[optB88-vdW] trigonal Se6SnTaTi [#156], Sn-site Pb (PbSn), 1 out of 4: electronic density of states near the Fermi level (within about 0.4 eV) = 0.416 states/eV per atom
[r2SCAN+D4+SOC] triclinic As4In7PSb2 [#1], neutral As antisite on the In site (AsIn) (site 4 of 7), 28-atom supercell, elemental reference states (remark: doubtful: it includes the strain energy of another functional's geometry): defect formation enthalpy ΔH_f = 2.00 eV
[HSE06 hybrid DFT] ZrF4, neutral Zr vacancy in a sheet, 40-atom cell: ionisation energy = 10.32 eV
[r2SCAN meta-GGA] rhombohedral PdRh2Ru [#166], (10-10) slab, film thickness 7.7 Å: average nearest-neighbor distance = 2.600 angstrom, film thickness t from the outermost nuclear positions = 7.011 angstrom, minimum atomic pair distance r_min = 2.492 angstrom
[DFT-LDA] Hf5Ti3Zn2 [Amm2] (remark: doubtful: it includes the strain energy of another functional's geometry): Ti4Zn–Hf4Zn mixing energy (I4/mmm endmembers as reference) = 23.59 meV/atom
[GGA-PBEsol] triclinic B8Co4FePd3 [#1]: mean interatomic distance between iron and its 7 nearest neighbouring atoms = 2.141 angstrom
[BEEF-vdW] rhombohedral Mo4Nb3 [#160]: electronic density of states near the Fermi level (within about 0.4 eV) = 0.588 states/eV per atom
[r2SCAN meta-GGA] hexagonal AlC2Mn4Sn [#187], (11-20) slab, film thickness 7.3 Å (remark: not the ground state): electronic density of states near the Fermi level (within about 0.2 eV) = 0.409 states/eV per atom, spin polarization P close to the Fermi level = -13.65 %, highest spin magnetic moment among all atomic sites = 3.196 μB
[r2SCAN+rVV10] D019 Co3Pt [P63/mmc], (0001) surface, 8.2 Å film (remark: doubtful): electronic density of states near the Fermi level (within about 0.2 eV) = 0.787 states/eV per atom, spin polarization P close to the Fermi level = -51.91 %
[MACE-MPA-0 (machine-learned potential)] tetragonal Cu4MnPd4 [#139]: B_0 = 145 GPa
[r2SCAN meta-GGA] tetragonal AsTiV [#129], (101) slab, film thickness 9.5 Å: electronic density of states near the Fermi level (within about 0.2 eV) = 0.846 states/eV per atom
[r2SCAN+SOC] Y6C2N [C2/m], (010) surface, 3.5 Å film (remark: doubtful: it includes the strain energy of another functional's geometry): specific surface energy = 1.15 J/m^2
[r2SCAN meta-GGA] orthorhombic ordered Hf0.75Ti0.25O2 [#71]: theoretical E_g = 3.02 eV
[rVV10] orthorhombic MoSeTe3W [#31]: electron effective mass = 0.59 m_0
[GGA-PBEsol] tetragonal GaNb6Pt [#139], (100) slab, film thickness 9.5 Å: specific surface energy = 2.21 J/m^2
[TM] monoclinic CaF12Ni4Sr [#12]: highest spin magnetic moment among all atomic sites = 1.729 μB